{"compound": "Ni-site Co in the Σ5 (310)/[001] symmetric tilt GB of NiAl with the CsCl structure", "system": "1.29 solute atoms per nm²", "method": "PBEsol", "remark": "not checked against measurements; the solute's site lies off the boundary plane", "most-stable-site segregation energy, bulk NiAl same-site reference, negative when bound [eV]": 0.02}
{"compound": "B(NH2)(g) + e⁻ → B(g) + NH2⁻(g)", "method": "ωB97M-V//ωB97X-D3(BJ)", "remark": "not checked against measurements", "minimum energy thermochemically required for the reaction at 0 K [eV]": 5.03}
{"compound": "adsorbed SiBr2 on the Si termination of C49-TiSi2(021) (indexed with a < c < b)", "method": "detailed balance with unit sticking on rev-vdW-DF2", "remark": "this method missed its lab check on binding energies; some starts fell apart, so it may be short-lived", "base-10 logarithm of the desorption rate constant in s⁻¹ at 200 °C": -5.1, "base-10 logarithm of the desorption rate constant in s⁻¹ at 300 °C": -1.2, "base-10 logarithm of the desorption rate constant in s⁻¹ at 400 °C": 1.4}
{"compound": "low-density a-InGaZnO4 (ρ = 5.24 g/cm³)", "system": "H atom (neighbours In at 1.77 Å (which has 4 O); nearest O at 2.69 and 2.79 Å) at interstitial H (charge -1; as H on metal; nearest metals In at 1.8 Å, In at 2.9 Å, Zn at 3.3 Å, In at 3.4 Å and Zn at 3.5 Å)", "method": "HSE06 on r2SCAN geometries", "remark": "such values missed their lab check, which had only other elements; a learned potential made the glass; usually not the lowest form at this charge", "²H QCC (C_Q) [MHz]": 0.050, "asymmetry parameter of the nuclear quadrupole interaction": 0.13}
{"compound": "reaction Ni(Cp)* → Ni(cyclo[CCHCHCHCH])* + H* on Ni/Si-terminated NiSi(111)", "method": "rev-vdW-DF2", "remark": "this method missed its lab check; a much lower path may exist", "forward activation barrier from the adsorbed reactant [eV]": 1.59}
{"compound": "additional copper atom in the amorphous MgAl2O4 matrix", "system": "charge +1, mean over cells", "method": "PBEsol on r2SCAN geometries", "remark": "not checked against measurements; a learned potential made the glass", "E_m (10 Å, from lowest-energy site) [eV]": 1.75}
{"compound": "O interstitial in amorphous In-Ga-Zn-O (In:Ga:Zn = 1:1:2)", "system": "at a site where it rests at charge 0 as a peroxide ion, with O bonded to Ga at 2.14 Å, Zn at 2.16 Å, In at 2.22 Å, and O bonded to Ga at 1.91 Å, Zn at 2.10 Å, Zn at 2.11 Å, Fermi level at the conduction band minimum, against ½O2", "method": "HISS", "remark": "a learned potential made the glass; not checked against measurements, and a related check on crystals missed; a single hole may be bound too weakly; one site in one model", "formation energy in charge state -1 [eV]": 0.36}
{"compound": "the reaction Ru(Me-amd)2(CO)2(g) + 5 CH3CH(CH3)OH(g) → Ru(s) + 5 CH3C(CH3)O(g) + 2 CH2CO(g) + 2 N2(g) + 6 CH4(g)", "system": "Me-amd: N,N'-dimethylacetamidinate", "method": "CCSD(T) with measured sublimation enthalpies", "reaction enthalpy ΔH at T = 298 K [eV]": 0.22}
{"compound": "beta-Si3N4 (0001) surface bearing 6.0 NH2 and 6.0 NH per nm²", "system": "etch step (*N)2SiF2 + NH3(g) → (*N)SiF2(NH2) + *NH (NH3 breaking the Si-N back bond; once the site has reacted with 1 HF; the site also has a dative bond to *NH2), 1.50 nm² cell", "method": "HSE06-D3(BJ)//r2SCAN+rVV10", "remark": "r2SCAN+rVV10 missed its lab check on barriers", "activation barrier relative to the adsorbed state [eV]": 1.48, "E_TS − E_separated reactants [eV]": 1.06}
{"compound": "4H-silicon carbide", "system": "manganese substitutional on silicon, 4H polytype, charge +1, spin 1, on the hexagonal site of Si, about C3v symmetry, nucleus: Mn with 4 C at 1.91 to 1.92 Å, part of the defect and with the most spin", "method": "DD-PBE0 on HSE06 geometries", "remark": "may be spin-contaminated", "Voronoi spin population of the atom [electrons]": 2.436}
{"compound": "a free-standing (100) film of 6 cation layers cut from non-polar orthorhombic (Pbcn) ZrO2", "system": "indexed on a 5.0 × 5.6 × 5.2 Å cell, with 2 H2O taken up on each face per 29 Å² cell", "method": "one-shot HSE06 on r2SCAN+rVV10 orbitals and geometries", "remark": "not checked against measurements; the Pbcn crystal isn't quite a minimum", "total energy referenced to the bulk monoclinic (P21/c) crystal and isolated H2O molecules at T = 0 K [meV per cation]": 117.1}
{"compound": "gas-phase dissociative ionization e⁻ + BMe2(AsH3) → BMe2 + AsH3⁺ + 2 e⁻", "method": "ωB97M-V//ωB97X-D3(BJ)", "remark": "not checked against measurements; the neutral has a lower form", "minimum energy thermochemically required for the reaction at 0 K [eV]": 10.14}
{"compound": "(0001)-oriented wurtzite-phase ZnO, surface-hydroxylated to 5.6 bridging OH groups/nm²", "system": "surface Zn atom (bonded to 3 O, and to Cl of the adsorbate; 1.4 Å below the adsorbate-free surface's top heavy atom) beside the adsorbed product of the step O-H* + AlCl3 → O-AlCl2* + HCl, coverage 0.92 per nm²", "method": "PBEsol ΔSCF on r2SCAN+rVV10 geometries", "remark": "its lab check passed, but had no case like this; the slab has an unscreened polarization field; the slab's own field lowers the top's lines by roughly 0.2 eV against the substrate's; its calibration, in a metal, may not carry over; the product may have lower forms", "zinc 2p3/2 ionisation energy referred to the adsorbate-free surface's vacuum level after calibration against a single measured line [eV]": 1024.45}
{"compound": "cubic yttrium oxide", "system": "tungsten substitutional on yttrium, on the 8a site with 6 O neighbours at a mean 2.28 Å", "method": "HSE06", "emission bandwidth at room temperature for electron capture by a center of charge +3 [eV]": 0.75}
{"compound": "the gas-phase reaction Zr(iBu)Cl3 → ZrHCl3 + Me2C=CH2", "method": "PBE0-D3(BJ)", "remark": "not checked against measurements; the saddle lies below the separated products", "one-step enthalpy of the transition state relative to the reactants at 298 K [kJ/mol]": 98.3, "ΔS‡ (298 K, 1 bar), one step [J/(mol K)]": -7}
{"compound": "cubic Pt (platinum)", "space_group": "Fm-3m", "system": "in shear on (001) along [110], other stresses relaxed", "method": "r2SCAN", "remark": "a lower, probably false magnetic state was set aside; past the first instability in r2SCAN", "change in volume when sheared to 7% strain [%]": 0.4, "change in volume when sheared to 10.5% strain [%]": 0.8, "change in volume when sheared to 11.4% strain [%]": 0.9, "change in volume when sheared to 12.2% strain [%]": 1.1, "change in volume when sheared to 14% strain [%]": 1.4, "change in volume when sheared to 15.8% strain [%]": 1.7}
{"compound": "a free-standing (001) film of 6 cation layers cut from polar orthorhombic (Pca21) HfO2", "system": "polar axis c, 1×2 cell, with 2 × (OH⁻ added on the positive face and H⁺ added on the negative face), doped with 2 Dy for Hf and 1 O vacancy per 52 Å² cell, dopants in the outermost cation layer at the polarization's positive face", "method": "one-shot HSE06 on r2SCAN+rVV10 orbitals and geometries", "remark": "not checked against measurements; includes a lasting rearrangement of the host", "solution energy (taking up bixbyite Dy2O3 and giving off monoclinic HfO2) [eV per Dy]": -0.278}
{"compound": "Zr in place of Ti at the 180° domain wall on (100) in tetragonal PbTiO3", "system": "with a and b clamped to SrTiO3, charge 0, defect at (0.5, 0.5, 0.5) of the non-polar parent's cell, one defect per 145 Å² of wall", "method": "PBEsol on r2SCAN+rVV10 geometries", "remark": "not checked against measurements", "defect–domain-wall binding energy (positive = attractive) [eV]": 0.073, "absolute energy difference between the two domains [eV]": 0.000}
{"compound": "ZnO:Sn (P63mc, [Sn] = 2.6×10²¹ cm⁻³, 6.25% of Zn sites)", "system": "periodic array of neutral dopants, at the undoped r2SCAN lattice, no spin-orbit coupling", "method": "HSE06 on r2SCAN geometries", "remark": "not checked against measurements", "valence-band shift ΔE_v relative to the undoped crystal, aligned at the host cores [eV]": 0.052, "fraction of spectral weight preserved at the valence band edge [%]": 76, "tin character of the valence band edge [%]": 0.1}
{"compound": "cubic BAs", "space_group": "F-43m", "system": "Cl on As's site, neutral, 2 unpaired electrons", "method": "HSE06 (partly with r2SCAN force constants) + T-matrix and Boltzmann transport", "remark": "the same calculation in r2SCAN missed its lab check; leaves out scattering by the defect's spin or reorientation; from a small supercell, whose images affect the defect strongly", "defect density required to reduce the lattice thermal conductivity by 10% at room temperature [per cm³]": 4.4e+17, "defect density required to reduce the lattice thermal conductivity by 50% at room temperature [per cm³]": 4.5e+18}
{"compound": "fluorite-type CoSi2", "space_group": "Fm-3m", "system": "Cu migration by the vacancy mechanism, path: the lowest for long-range travel, on Co's site, paired with a vacancy of Co", "method": "PBEsol", "remark": "a rival form or path lies close; not checked against measurements", "migration volume (positive if pressure raises the barrier) [Å3]": 4.1, "rate of change of the diffusion barrier with equibiaxial tensile strain in the (001) plane, lowest value over orientations [meV/%]": -67, "rate of change of the diffusion barrier with equibiaxial tensile strain in the (001) plane, highest value over orientations [meV/%]": -9, "minimum strain derivative of the migration barrier over orientations, uniaxial stress along [100] (tensile strain positive) [meV/%]": -30, "highest change in migration barrier per unit tensile strain over all orientations, uniaxial stress along [100] [meV/%]": 6}
{"compound": "hexagonal NbS (niobium monosulfide)", "space_group": "P-6m2", "method": "r2SCAN", "remark": "not checked against measurements", "open-sheet share of the Fermi surface area [%]": 81, "closed electron pocket share of the Fermi surface area [%]": 19}
{"compound": "gaseous TiCl(NMe2)", "system": "name: chloro(dimethylamido)titanium", "method": "ωB97M-V without VV10//ωB97X-D3(BJ)", "remark": "not checked against measurements", "static electronic polarizability (α_xx + α_yy + α_zz)/3 [Å3]": 14.4}
{"compound": "Al(C2H5)2Cl/Al3Ti(110) (Al-terminated)", "method": "optB88-vdW//rev-vdW-DF2", "remark": "the same calculation in rev-vdW-DF2 missed its lab check on binding energies; some starts fell apart, so it may be short-lived", "harmonic ΔG_ads at 200 °C, 10 Pa [eV]": 0.06, "harmonic ΔG_ads at 300 °C, 10 Pa [eV]": 0.33, "harmonic ΔG_ads at 400 °C, 10 Pa [eV]": 0.60}